Computed values

| Compound | Symmetry | Case | Theory | Mean separation ⟨d⟩ between copper and its 4 closest neighbors [Å] | Mean separation ⟨d⟩ between lithium and its 4 closest neighbors [Å] |
|---|---|---|---|---|---|
| Cu2Li2S4Ti | Cm | 2/2 superlattice | GGA-PBE | 2.368 | 2.466 |